Computed values

At the rVV10 level, HfTe2 in P63mc (on the lattice of TiTe2) shows a lowest zone-center optical phonon frequency (negative if imaginary) of 24.13 cm-1.
According to PET-OMat-S (machine-learned potential), CoCu2IrNi4 in I4/mmm has a transverse acoustic velocity vT in polycrystalline form of 2.821 km/s and a Debye temperature from elastic wave velocities of 414.9 K.
According to PBEsol, Ba2SrZn in P4/mmm has a Debye temperature from elastic wave velocities of 147.6 K.
At the PBEsol level, MoN in P63/mmc (+0.75% uniaxial strain along [0001]) shows an electrical resistivity at 300 K of 15 μΩ cm.